CaIPZn in R3m | r²SCAN (remark: doubtful: it includes the strain energy of another functional's geometry) | energy of formation: -1.12 eV per atom
Sn2Hg3Zn3S8 (tin mercury zinc sulfide) in P3m1 | PET-OMAD-S (machine-learned potential) | energy of formation: -0.38 eV per atom
Sn2Pb3Si3 (tin lead silicide) in R3m | GGA-PBE (remark: doubtful: it includes the strain energy of another functional's geometry) | energy of formation: 0.27 eV per atom
AlAs2B4N3 in Cm | GGA-PBE (remark: doubtful: it includes the strain energy of another functional's geometry) | energy of formation: -0.37 eV per atom
Zr4Pt3NiGe4 (zirconium platinum nickel germanide) in R3m | SCAN | energy of formation: -1.21 eV per atom
GaIn2P3 in I-4m2 | PET-OMAD-S (machine-learned potential) | energy of formation: -0.25 eV per atom
NaScTe2 in I4/mcm | GGA-PBEsol | energy of formation: -0.96 eV per atom
GaScO3 in R-3c | MACE-MPA-0 (machine-learned potential) | energy of formation: -2.74 eV per atom
Th2Zn17-type Sm2Fe15Al2 in R-3m | GGA-PBE | energy of formation: -0.06 eV per atom
Li2Ca2AsSb in P4mm | GGA-PBEsol (remark: doubtful: it includes the strain energy of another functional's geometry) | energy of formation: -0.63 eV per atom
NbMoC (niobium molybdenum carbide) in P4/nmm | MACE-MPA-0 (machine-learned potential) | energy of formation: -0.41 eV per atom
CdMg4SeTe4 in R-3m | LDA | energy of formation: -0.75 eV per atom
InGa5Al2As8 (indium gallium aluminum arsenide) in Cm | GGA-PBE | energy of formation: -0.35 eV per atom
MgCdPb2O4 (magnesium cadmium lead oxide) in P4mm | MACE-MPA-0 (machine-learned potential) (remark: doubtful: it includes the strain energy of another functional's geometry) | energy of formation: -1.41 eV per atom
NaSn2As2 (sodium tin arsenide) in R-3m | AM05 (remark: doubtful: it includes the strain energy of another functional's geometry) | energy of formation: -0.24 eV per atom
InGaNSb in P3m1 | PET-OMat-S (machine-learned potential) | energy of formation: 0.12 eV per atom
CaZrNi10 in P6/mmm | PET-OMat-S (machine-learned potential) | energy of formation: -0.19 eV per atom
Pb2CoZnO4 (lead cobalt zinc oxide) in P4/mmm | GGA-PBEsol | energy of formation: -0.87 eV per atom
TaNb3N4 (tantalum niobium nitride) in Pmmm | GGA-PBE | energy of formation: -1.03 eV per atom
cubic SrZrO3 in Pm-3m | WC (remark: doubtful: it includes the strain energy of another functional's geometry) | energy of formation: -3.48 eV per atom [experimental value: SrZrO3 (Pnma): formation enthalpy -1767.3 kJ/mol (298 K)]
TiC (titanium carbide) in P3m1 | PW91 (remark: doubtful: it includes the strain energy of another functional's geometry) | energy of formation: 0.00 eV per atom [experimental value: TiC (NaCl type, Fm-3m): formation enthalpy -0.959 eV/atom (298 K)]
Mo3Sn in P63/mmc | GGA-PBEsol | energy of formation: 0.14 eV per atom
Mg5PbS3Se3 in Cm | LAK (remark: doubtful: it includes the strain energy of another functional's geometry) | energy of formation: -1.36 eV per atom
MnFePdNi5 in Amm2 | GGA-PBE | energy of formation: -0.10 eV per atom
SbRuO3 in P4mm | GGA-PBEsol | energy of formation: -0.81 eV per atom
PdAu intermetallic in Pm-3m | GGA-PBE | energy of formation: -0.06 eV per atom
TbCr9Cd2 intermetallic in P4/mbm | GGA-PBE | energy of formation: 0.44 eV per atom
B3Ba3F3HgMg2O9 in R3 | PBE+D3 (remark: doubtful: the cell isn't fully relaxed) | energy of formation: -2.70 eV per atom
SnCd2Te3 (tin cadmium telluride) in I4/mmm | LDA | energy of formation: -0.24 eV per atom
S5Se3Sn4 in P3m1 | PBE+D3(BJ) | energy of formation: -0.46 eV per atom
Ge2Ni3PdSi2 in Pm | PET-OMat-S (machine-learned potential) | energy of formation: -0.38 eV per atom
HfZr3N4 (hafnium zirconium nitride) in C2/m | GGA-PBEsol | energy of formation: -1.92 eV per atom